| Compound | Space group | System | Functional | Isotropic ¹³C hyperfine coupling constant [MHz] | ¹³C anisotropic hyperfine parameter b (A∥ = a + 2b) [MHz] | Atomic spin population (Voronoi partitioning) [electrons] |
|---|---|---|---|---|---|---|
| 4H-silicon carbide | P63mc | defect pair of vanadium incorporated on the Si sublattice and P incorporated on the C sublattice, 4H polytype, charge +1, spin 1/2, on the quasi-cubic site of C and the quasi-cubic site of Si, about Cs symmetry, nucleus: C with 4 Si at 1.86 to 1.89 Å, 4.03 Å from the atom with the most spin, mean of 2 alike | PBEsol on HSE06 geometries | 11.2 | 1.10 | 0.010 |